First-principles data

Al7PAs2Sb4 (No. 160), pressure: 4 GPa
functional: DFT-HSE06
conduction-band effective mass: 0.34 m_0

FeNb2S6 (Cm), -1.6% uniaxial strain along [010]
functional: r²SCAN+D3(BJ)
conduction-band effective mass: 0.96 m_0

Nb3Co2NiSi3 (P3m1)
functional: TM
calculated band gap Eg: 0.00 eV

MgMnO2 (No. 11), sheared by +0.75% between the [100] and [010] axes
functional: HSEsol
calculated band gap Eg: 3.71 eV

M'-lutetium tantalate
functional: DFT-r2SCAN
lowest photon energy hν with α ≥ 10 μm⁻¹: 5.077 eV
R at 589 nm: 14.07 %
n at 589 nm: 2.200
k at 589 nm: 0.000
n at 193 nm: 2.494
k at 193 nm: 0.954

nickel germanate (No. 227), pressure: 2.5 GPa
functional: DFT-PBEsol
calculated band gap Eg: 0.59 eV

Zn8SeTe7 (No. 160)
functional: DFT-r2SCAN
heat of formation: -0.59 eV atom⁻¹

Ru2CoAl4 (No. 123)
functional: MACE-MPA-0 (machine-learned potential)
heat of formation: -0.55 eV atom⁻¹

C6H5FN2 (No. 2)
functional: r²SCAN+D3(BJ)
remark: doubtful
conduction-band effective mass: 5.38 m_0

La2PtP2 (P63/mmc), on the lattice of La2PtAs2
functional: DFT-HSE06
calculated band gap Eg: 0.00 eV

Mo6SnSi (No. 123)
functional: PET-OMAD-S (machine-learned potential)
heat of formation: 0.10 eV atom⁻¹

zirconium disilicide (No. 181)
functional: SCAN
average DOS within approximately ±0.2 eV of the Fermi level: 0.407 states/eV per atom

Ca4SnSiO8 (No. 65)
functional: HSE06+BSE
real part of the complex refractive index at 589 nm with excitonic effects: 1.981

CaMoN2 (Pmmn)
functional: DFT-PBEsol
bulk modulus B: 161 GPa

C2P4O4Se3 (No. 15)
functional: optPBE-vdW
remark: doubtful
directionally averaged hole effective mass (harmonic mean): 1.038 m_0

MgZn4SSe4 (No. 160), biaxial ε∥ = +0.75%, (10-10) plane
functional: GW (G0W0 from r²SCAN)
calculated band gap Eg: 2.76 eV

Sc4Sb2PSe (P4/mmm)
functional: r²SCAN+SOC
average DOS within approximately ±0.2 eV of the Fermi level: 0.267 states/eV per atom

Ru3Ag2NiAl2 (No. 123), lattice fixed to that of Ru3Ir2NiAl2
functional: PBEsol+DMFT
largest long-lived d-shell local moment in the paramagnetic state: 0.573 μB
max. d-shell μ_inst: 1.655 μB
QP mass enhancement: 1.374

manganese tribromide (No. 148), NSP calculation
functional: r²SCAN+rVV10
V/N: 25.0 Å³ per atom

V2AgO6 (No. 2), pressure: 6 GPa
functional: DFT-r2SCAN
total magnetic moment per atom: 0.02 μB per atom

Bi2Ge2O7 (No. 12)
functional: DFT-r2SCAN
calculated band gap Eg: 2.40 eV

TaMoAuAl5 (No. 25)
functional: TM
average DOS within approximately ±0.2 eV of the Fermi level: 0.302 states/eV per atom

rubidium chloride (No. 160)
functional: DFT-PBEsol
directionally averaged hole effective mass (harmonic mean): 1.675 m_0

gallium(II) sulfide (No. 166), biaxial ε∥ = -1%, (10-10) plane
functional: vdW-DF
remark: doubtful
conduction-band effective mass: 0.21 m_0

TiPdNiAl (No. 187)
functional: optB88-vdW
calculated band gap Eg: 0.00 eV

HfTi3Se8 (No. 12), pressure: 1 GPa
functional: GFN1-xTB (tight binding)
remark: doubtful: it relaxed to a cell whose proportions differ from the given one's by over 8%
average DOS within approximately ±0.4 eV of the Fermi level: 1.634 states/eV per atom

CrV3P4 (No. 6), lattice fixed to that of CrMn3P4
functional: DFT-r2SCAN
average DOS within approximately ±0.2 eV of the Fermi level: 0.501 states/eV per atom

beta-gallium telluride, pressure: 2 GPa
functional: rev-vdW-DF2
average DOS within approximately ±0.2 eV of the Fermi level: 0.031 states/eV per atom

Cu2Zn2SSe3 (No. 65)
functional: DFT-r2SCAN
heat of formation: -0.32 eV atom⁻¹

Ge3Si7 (No. 8)
functional: PET-OMat-S (machine-learned potential)
V/N: 21.3 Å³ per atom

HfZr2SnTe8 (No. 10)
functional: rVV10
remark: without LO-TO splitting
maximum zone-center phonon frequency (no LO-TO splitting): 197 1/cm

ZnIrF6 (No. 148)
functional: SevenNet-l3i5 (machine-learned potential)
lowest q = 0 optical phonon frequency ν_opt (minus sign if imaginary): 91.97 1/cm